1. Y3RuAl3Sn2 [P-62m]: r2SCAN ΔHf -0.75 eV/atom
2. SrPd2Bi [R-3m]: r²SCAN+rVV10 ΔHf -0.60 eV/atom
3. Y2CuO4 [I4/mmm]: r2SCAN ΔHf -2.95 eV/atom
4. K4Y3NpS8 [R-3m]: r²SCAN+rVV10 ΔHf -2.14 eV/atom
5. KAlVCl6 [P-31c]: r²SCAN+U+rVV10 ΔHf -1.83 eV/atom
6. LiCaUN3 [P21/m]: r2SCAN ΔHf -1.31 eV/atom
7. Sr2Au3Zn5 [P-4m2]: r2SCAN ΔHf -0.41 eV/atom
8. MnNbTe2 [Cmce]: r²SCAN+rVV10 ΔHf -0.45 eV/atom
9. HfFe2SiC [Cmcm]: r2SCAN ΔHf -0.40 eV/atom
10. PbSn4S8 [R-3m]: r²SCAN+rVV10 ΔHf -0.47 eV/atom
11. La8GeP5 [I-4]: r²SCAN+rVV10 ΔHf -1.45 eV/atom
12. MgPd4Cu [C2/m]: r2SCAN ΔHf -0.32 eV/atom